amorphous SiO2 with 4.1 OH per nm², reaction O-H* + Ta(NMe2)5 → O-Ta(NMe2)4* + HNMe2 (Ta(NMe2)5 = pentakis(dimethylamido)tantalum) at a full inhibitor layer of (dimethylamino)trimethylsilane (bound by SiMe3(NMe2) + H* → SiC3H9* + C2H7N; 2.8 per nm²), 1.45 nm² cell, gas at 10 Pa by transition-state theory on rev-vdW-DF2//r²SCAN+rVV10 (remark: not checked against measurements; a higher saddle may lie on the way; one patch of a glass that a learned potential made; the slab has a lower form; with estimated vibrations) => Arrhenius activation energy of the reaction from the adsorbed state (250 °C) 3.30 eV, log10 of the rate constant of the reaction from the adsorbed state in s⁻¹ (250 °C) -19.1, log10 of the reaction probability per collision (250 °C) -37.5
a-InGaZnO4, Ga atom (neighbours O at 1.81, 1.84 and 1.96 Å; nearest metal Ga at 2.98 Å; 1.98 Å from the defect) with the most spin in its sphere at an O vacancy (charge +1; the missing O was bonded to 1 In, 2 Ga and 1 Zn; nearest metals Ga at 2.0 Å, In at 2.4 Å, Ga at 2.5 Å, Ga at 2.8 Å and Zn at 2.9 Å) by HSE06 on r²SCAN geometries (remark: a learned potential made the glass; it may ionize in a larger cell; this form is never the stable one in HSE06) => net s spin on the atom (in its PAW sphere) 0.123 electrons, net p spin on the atom (in its PAW sphere) 0.102 electrons, net d spin on the atom (in its PAW sphere) 0.007 electrons